Crystal; Symmetry; Case; Method; Remark; Result; experiment
monoclinic Pb4SnS4Se; No. 8; neutral F in an interstitial position (F_i), supercell of 30 atoms; r2SCAN; -; "theoretical largest gap near E_F 0.571 eV; theoretical energy of the lowest unoccupied state relative to the highest occupied state 0.000 eV"; -
rhombohedral ScTl2InBr6; No. 146; Se at the Br position (Se_Br) (site 2 of 2), 1 in every 18 substituted; PBEsol; doubtful: the moment doesn't fit the electron count, so bands are partly filled on this k-mesh; "theoretical largest gap near E_F 1.117 eV; theoretical energy of the lowest unoccupied state relative to the highest occupied state 0.000 eV"; -
wolframite InTaO4; No. 13; -; LDA; -; "theoretical largest gap near E_F 3.564 eV; theoretical energy of the lowest unoccupied state relative to the highest occupied state 3.564 eV"; -
trigonal KLiMnCl6; No. 149; -; PBEsol; -; "theoretical largest gap near E_F 1.683 eV; theoretical energy of the lowest unoccupied state relative to the highest occupied state 1.683 eV"; -
triclinic InAl3As3Sb; No. 1; neutral Al vacancy (V_Al) (next to 3 As and 1 Sb), supercell of 32 atoms; HSE06; -; "theoretical largest gap near E_F 1.104 eV; theoretical energy of the lowest unoccupied state relative to the highest occupied state 0.000 eV"; -
orthorhombic Ga7AlAs8; No. 35; Si at the As position (Si_As) (site 1 of 4), 1 in every 16 substituted; r2SCAN+rVV10; -; "theoretical largest gap near E_F 1.208 eV; theoretical energy of the lowest unoccupied state relative to the highest occupied state 0.000 eV"; -
orthorhombic Si6CGe5; No. 21; -; HSE06; -; "theoretical largest gap near E_F 0.664 eV; theoretical energy of the lowest unoccupied state relative to the highest occupied state 0.664 eV"; -
cubic Rb2AgCoCl6; No. 225; -; r2SCAN+rVV10; -; "theoretical largest gap near E_F 1.174 eV; theoretical energy of the lowest unoccupied state relative to the highest occupied state 1.174 eV"; -
orthorhombic MgScCrS4; No. 74; neutral Cr-on-Mg antisite defect (Cr_Mg), supercell of 28 atoms; B3LYP; -; "theoretical largest gap near E_F 1.661 eV; theoretical energy of the lowest unoccupied state relative to the highest occupied state 1.661 eV; total spin moment per cell 16 Bohr magnetons; maximum spin magnetic moment on a single atom 3.422 Bohr magnetons"; -
YPSe; Cm; S substituting for P (site 1 of 2), 1 in 10; vdW-DF2; -; "theoretical largest gap near E_F 0.371 eV; theoretical energy of the lowest unoccupied state relative to the highest occupied state 0.000 eV"; -
monoclinic Al8As3Sb5; No. 6; -; DD-RSH-CAM; -; "theoretical largest gap near E_F 1.420 eV; theoretical energy of the lowest unoccupied state relative to the highest occupied state 1.420 eV"; -
tetragonal Ba2CuTeO6; No. 139; Nb at the Te position (Nb_Te), 1 in every 4 substituted; r2SCAN+D3(BJ); -; "theoretical largest gap near E_F 1.373 eV; theoretical energy of the lowest unoccupied state relative to the highest occupied state 0.000 eV"; -
rhombohedral GaAl6P6As; No. 160; neutral Al vacancy (V_Al) (site 3 of 6), supercell of 42 atoms; LDA; doubtful: the moment doesn't fit the electron count, so bands are partly filled on this k-mesh; "theoretical largest gap near E_F 0.853 eV; theoretical energy of the lowest unoccupied state relative to the highest occupied state 0.000 eV"; -
triclinic Rb2B2Se7; No. 2; C at the B position (C_B), 1 in every 8 substituted; HSE06; -; "theoretical largest gap near E_F 1.172 eV; theoretical energy of the lowest unoccupied state relative to the highest occupied state 1.172 eV; maximum spin magnetic moment on a single atom 0.230 Bohr magnetons"; -
orthorhombic CdZnO2; No. 65; Sb at the Cd position (Sb_Cd), 1 in every 8 substituted; PBEsol; -; "theoretical largest gap near E_F 0.874 eV; theoretical energy of the lowest unoccupied state relative to the highest occupied state 0.000 eV"; -
HgZn3S4; Pmn21; -; HSE06; -; "theoretical largest gap near E_F 2.391 eV; theoretical energy of the lowest unoccupied state relative to the highest occupied state 2.391 eV"; -
trigonal Al6PAs3Sb2; No. 156; -; HSE06; -; "theoretical largest gap near E_F 1.161 eV; theoretical energy of the lowest unoccupied state relative to the highest occupied state 1.161 eV"; -
trigonal In2TeSe; No. 164; -; GW (G0W0 from r2SCAN); -; "theoretical largest gap near E_F 0.864 eV; theoretical energy of the lowest unoccupied state relative to the highest occupied state 0.864 eV"; -
PtSSe; -; Te at the Se position (Te_Se) (site 2 of 3) in a sheet, 1 in every 9 substituted; HSE06; -; "theoretical largest gap near E_F 1.913 eV; theoretical energy of the lowest unoccupied state relative to the highest occupied state 1.913 eV"; -
orthorhombic CsLaCdTe3; No. 63; Se at the Te position (Se_Te) (4-fold site), 1 in every 18 substituted; HSE06; -; "theoretical largest gap near E_F 2.473 eV; theoretical energy of the lowest unoccupied state relative to the highest occupied state 2.473 eV"; -
monoclinic BaPb2Ti3O9; No. 6; -; HSE06; -; "theoretical largest gap near E_F 3.253 eV; theoretical energy of the lowest unoccupied state relative to the highest occupied state 3.253 eV"; -
rhombohedral Sc7CoCl12; No. 148; Zr at the Sc position (Zr_Sc) (next to 5 Cl and 1 Co), 1 in every 14 substituted; PBE0-1/3; -; "theoretical largest gap near E_F 1.862 eV; theoretical energy of the lowest unoccupied state relative to the highest occupied state 1.862 eV; total spin moment per cell 1 Bohr magnetons; maximum spin magnetic moment on a single atom 1.108 Bohr magnetons"; -
tetragonal In4AlN5; No. 119; -; LC-ωPBE; -; "theoretical largest gap near E_F 6.005 eV; theoretical energy of the lowest unoccupied state relative to the highest occupied state 6.005 eV"; -
triclinic Cd6HgTe7; No. 1; -; TASK; -; "theoretical largest gap near E_F 1.459 eV; theoretical energy of the lowest unoccupied state relative to the highest occupied state 1.459 eV"; -
chalcostibite CuSbS2; Pnma; Pt substituting for Sb, 1 in 8; HSE06; -; "theoretical largest gap near E_F 0.390 eV; theoretical energy of the lowest unoccupied state relative to the highest occupied state 0.000 eV"; undoped CuSbS2 (Pnma): band gap = 1.5 eV
tetragonal RbLiWO4; No. 82; neutral O vacancy (V_O), supercell of 28 atoms; r2SCAN+rVV10; -; "theoretical largest gap near E_F 2.916 eV; theoretical energy of the lowest unoccupied state relative to the highest occupied state 2.916 eV"; -
thoreaulite (Ta2SnO6); -; Bi at the Sn position (Bi_Sn), 1 in every 4 substituted; PBEsol; -; "theoretical largest gap near E_F 2.245 eV; theoretical energy of the lowest unoccupied state relative to the highest occupied state 0.000 eV"; -
rhombohedral SrMgS2O8; No. 148; -; r2SCAN+D4; -; "theoretical largest gap near E_F 7.164 eV; theoretical energy of the lowest unoccupied state relative to the highest occupied state 7.164 eV"; -
In4Se3S; -; sheet; HSE06; -; "theoretical largest gap near E_F 2.372 eV; theoretical energy of the lowest unoccupied state relative to the highest occupied state 2.372 eV"; -
monoclinic SiGe; No. 11; Bi at the Si position (Bi_Si) (next to 1 Ge and 3 Si), 1 in every 16 substituted; r2SCAN; -; "theoretical largest gap near E_F 0.457 eV; theoretical energy of the lowest unoccupied state relative to the highest occupied state 0.000 eV"; Si0.5Ge0.5 (alloy, amorphous): optical gap = 1.43 eV (film, hydrogenated a-Si,Ge:H, about 50 at.% Ge, magnetron sputtered, Tauc plot)
cubic Cu3N; No. 221; Mn at the Cu position (Mn_Cu), 1 in every 24 substituted; HSE06; doubtful: the moment doesn't fit the electron count, so bands are partly filled on this k-mesh; "theoretical largest gap near E_F 0.368 eV; theoretical energy of the lowest unoccupied state relative to the highest occupied state 0.000 eV; total spin moment per cell 4.5 Bohr magnetons; maximum spin magnetic moment on a single atom 3.803 Bohr magnetons"; undoped Cu3N (anti-ReO3, Pm-3m): optical gap = 1.92 eV (UV-vis absorption)
orthorhombic GaAl5As6; No. 25; neutral Al vacancy (V_Al) (site 3 of 3), supercell of 24 atoms; LDA; -; "theoretical largest gap near E_F 0.817 eV; theoretical energy of the lowest unoccupied state relative to the highest occupied state 0.000 eV"; -